low-density amorphous structure of InGaZnO₄ at 5.24 grams per cubic centimetre, O atom (bonded to 2 In and 2 Ga; 3.19 Å from the defect) at an O vacancy (charge +2; the missing O was bonded to 2 In and 2 Zn; nearest metals Zn at 2.3 Å, Zn at 3.1 Å, In at 3.1 Å and In at 3.2 Å) by HSE06 on r2SCAN geometries (remark: such values missed their lab check; a learned potential made the glass) -> ¹⁷O quadrupole coupling constant (C_Q) 2.75 MHz